First-principles data

GGA-PBEsol gives the (11-20) facet of CuNi (P-6m2) (6.2-Å-thick slab) a vacuum work function of 4.66 eV.